At the r2SCAN level, a neutral Li vacancy (next to 5 Li, 4 N and 1 V) in Li7VN4 [P42/nmc] (48-atom cell) shows a mean outward NN displacement Δr around the defect of -0.077 Å and a maximum atomic displacement in the host lattice of 0.422 Å.
At the r2SCAN level, a neutral vacant gallium site (site 6 of 7) in Ga<sub>7</sub>P<sub>4</sub>As<sub>3</sub> [Cm] (periodic cell with 42 atoms) shows a mean outward NN displacement Δr around the defect of -0.094 Å and a maximum atomic displacement in the host lattice of 0.283 Å.
According to r2SCAN, a neutral In-on-As antisite (site 1 of 4) in In3Ga3P2As4 [P1] (24-atom cell) has a mean outward NN displacement Δr around the defect of 0.115 Å and a maximum atomic displacement in the host lattice of 0.177 Å.
According to r2SCAN, a neutral vacant sulfur site (site 2 of 5) in Cd<sub>6</sub>S<sub>5</sub>Se [Cm] (periodic cell with 36 atoms) has a mean outward NN displacement Δr around the defect of -0.243 Å and a maximum atomic displacement in the host lattice of 0.662 Å.
At the PBEsol level, a neutral Mn vacancy (site 1 of 2) in rhombohedral YMn₂Si [#160] (32 atoms/cell) shows a mean outward NN displacement Δr around the defect of -0.016 Å and a maximum atomic displacement in the host lattice of 0.094 Å.
According to r2SCAN, a neutral vacant aluminum site (site 1 of 2) in ordered Ga<sub>0.6</sub>Al<sub>0.4</sub>As<sub>0.8</sub>Sb<sub>0.2</sub> [Cm] (periodic cell with 30 atoms) has a mean outward NN displacement Δr around the defect of -0.207 Å and a maximum atomic displacement in the host lattice of 0.451 Å.
According to r2SCAN, a neutral vacant germanium site (site 1 of 8) in ordered Sn<sub>0.375</sub>Si<sub>0.125</sub>Ge<sub>0.5</sub> [Cm] (periodic cell with 48 atoms) (remark: doubtful: a label or description may not fit the structure that was computed) has a mean outward NN displacement Δr around the defect of -0.605 Å.
At the r2SCAN level, a neutral vacant hydrogen site in ZrNH [F-43m] (periodic cell with 48 atoms) shows a mean outward NN displacement Δr around the defect of 0.112 Å and a maximum atomic displacement in the host lattice of 0.112 Å.
At the r2SCAN level, a neutral Zn-on-Zr antisite in ScZrZn2 [P4/mmm] (32-atom cell) (remark: doubtful: the result may have an error that comes from the set-up or the analysis) shows a mean outward NN displacement Δr around the defect of -0.065 Å.
According to r2SCAN, a neutral vacant chlorine site in Rb<sub>2</sub>AgBr<sub>3</sub>Cl [Amm2] (periodic cell with 28 atoms) has a mean outward NN displacement Δr around the defect of 0.324 Å and a maximum atomic displacement in the host lattice of 0.427 Å.
According to r2SCAN, a neutral vacant zinc site (site 4 of 4) in ordered Hg<sub>0.2</sub>Zn<sub>0.8</sub>S<sub>0.8</sub>Se<sub>0.2</sub> [Cm] (periodic cell with 30 atoms) has a mean outward NN displacement Δr around the defect of 0.049 Å and a maximum atomic displacement in the host lattice of 0.097 Å.
According to r2SCAN, a neutral bismuth-on-nickel antisite in AuNiBi<sub>2</sub> [P-3m1] (periodic cell with 36 atoms) has a mean outward NN displacement Δr around the defect of 0.270 Å and a maximum atomic displacement in the host lattice of 0.311 Å.
At the rVV10 level, a neutral vacant vanadium site in PdV<sub>2</sub>S<sub>2</sub>Se<sub>4</sub> [C2/m] (periodic cell with 27 atoms) shows a mean outward NN displacement Δr around the defect of 0.069 Å and a maximum atomic displacement in the host lattice of 0.826 Å.
At the r2SCAN level, a neutral S vacancy in In3AsS2 [Immm] (30-atom cell) shows a mean outward NN displacement Δr around the defect of -0.258 Å and a maximum atomic displacement in the host lattice of 0.818 Å.
According to r2SCAN, a neutral aluminum-on-scandium antisite (6-fold site) in Sc<sub>3</sub>AlO<sub>6</sub> [C2/m] (periodic cell with 40 atoms) has a mean outward NN displacement Δr around the defect of -0.153 Å and a maximum atomic displacement in the host lattice of 0.262 Å.
According to r2SCAN, a neutral tantalum-on-ruthenium antisite (next to 10 Ru and 2 Ta) in TaRu<sub>5</sub> [C2/c] (periodic cell with 36 atoms) has a mean outward NN displacement Δr around the defect of 0.043 Å and a maximum atomic displacement in the host lattice of 0.137 Å.
At the r2SCAN level, a neutral vacant scandium site in ScCu<sub>5</sub> [F-43m] (periodic cell with 48 atoms) shows a mean outward NN displacement Δr around the defect of -0.015 Å and a maximum atomic displacement in the host lattice of 0.025 Å.
According to r2SCAN, a neutral vacant copper site (site 2 of 5) in SrMgCu<sub>10</sub> [Pmmm] (periodic cell with 24 atoms) has a mean outward NN displacement Δr around the defect of 0.044 Å and a maximum atomic displacement in the host lattice of 0.076 Å.
At the r2SCAN level, a neutral manganese-on-vanadium antisite in TaV<sub>2</sub>Mn<sub>3</sub> [P4/mmm] (periodic cell with 24 atoms) (remark: doubtful: the cells may be in different spin or electronic states, so their differences needn't come from the stated change) shows a mean outward NN displacement Δr around the defect of 0.016 Å and a maximum atomic displacement in the host lattice of 0.069 Å.
At the r2SCAN level, a neutral aluminum-on-niobium antisite in Nb<sub>2</sub>Cr<sub>3</sub>Al [R-3m] (periodic cell with 24 atoms) shows a mean outward NN displacement Δr around the defect of -0.010 Å and a maximum atomic displacement in the host lattice of 0.052 Å.
At the r2SCAN level, a neutral vacant cadmium site (site 3 of 3) in ordered Mg<sub>0.25</sub>Cd<sub>0.75</sub>Se [P3m1] (periodic cell with 32 atoms) shows a mean outward NN displacement Δr around the defect of -0.141 Å and a maximum atomic displacement in the host lattice of 0.267 Å.
At the PBEsol level, a neutral Ta vacancy in TaFeB4 [P6/mmm] (24-atom cell) shows a mean outward NN displacement Δr around the defect of -0.049 Å and a maximum atomic displacement in the host lattice of 0.050 Å.
At the r2SCAN level, a neutral vacant zinc site in MgBeZn<sub>2</sub>O<sub>4</sub> [I-42m] (periodic cell with 40 atoms) shows a mean outward NN displacement Δr around the defect of 0.157 Å and a maximum atomic displacement in the host lattice of 0.161 Å.
At the r2SCAN level, a neutral cobalt-on-indium antisite (12-fold site) in HfCoIn<sub>5</sub> [P4/mmm] (periodic cell with 28 atoms) shows a mean outward NN displacement Δr around the defect of -0.091 Å and a maximum atomic displacement in the host lattice of 0.139 Å.